With HSE06-D3(BJ)//r2SCAN+rVV10 with a ωB97M-V cluster correction, we obtain for the etch step (*Si)(*SiH)2Si(CH3) + HCl(g) → (*Si)(*SiH)SiCl(CH3) + *SiH2 (HCl breaking the Si-Si chain bond) on Si(110), with one H on each top Si atom (1.25 nm² cell) (remark: r2SCAN+rVV10 missed its lab check on barriers) an activation barrier relative to the adsorbed reactants of 1.91 eV, a ΔETS vs. isolated reactants of 1.75 eV, a reverse barrier height of 0.45 eV and an overall barrier height (largest energy of any state relative to any preceding state) of 1.91 eV.
With HSE06-D3(BJ)//r2SCAN+rVV10 with a ωB97M-V cluster correction, we obtain for the etch step (*O)SiF3 + HCl(g) + H2O(g) → *OH + H2O(g) + SiClF3(g) (HCl breaking the last Si-O back bond, with H2O as the proton's relay; once the site has reacted with 2 HF) on hydroxylated α-cristobalite SiO₂(101) (4.9 OH/nm², single silanols) (periodic slab with a lateral area of 1.63 nm²) (remark: r2SCAN+rVV10 missed its lab check on barriers; a higher saddle may lie on the way; a proton is already shared or passed in the adsorbed state; the saddle covers only a later part of the step; the saddle may be that of another motion) an activation barrier relative to the adsorbed reactants of 1.08 eV and an overall activation energy (maximum energy rise from any state to any later state, desorption included) of 1.62 eV.